DFT results

crystal  symmetry  system  theory  remark  result
Cs2KAuF6  Fm-3m  on the lattice of Cs2KCuF6  HSE06  doubtful: a missing or small moment may come from starting with too little spin, or none  density of states within about 0.2 eV of the Fermi level 0.998 states/eV per atom
Ta5Mo  C2/m  in the V5Mo lattice  HISS  doubtful: it relaxed to a cell whose proportions differ from the given one's by over 8%  density of states within about 0.2 eV of the Fermi level 0.598 states/eV per atom
cubic zirconium nitride  -  uniaxially strained by +1.2% along [001]  LDA  -  density of states within about 0.2 eV of the Fermi level 0.318 states/eV per atom; mean Fermi velocity 10.50 10⁵ m/s; energy relative to the unstrained cell 2.908 meV/atom; uniaxial stress, positive in tension 6.528 GPa
YMnPb  P63/mmc  -  PBEsol  -  density of states within about 0.2 eV of the Fermi level 0.994 states/eV per atom; spin polarisation near the Fermi level -54.00 %; shear modulus (Hill average) 40.09 GPa; Young's modulus (Hill average) 100.3 GPa; elastic constant C11 140.0 GPa; elastic constant C12 71.11 GPa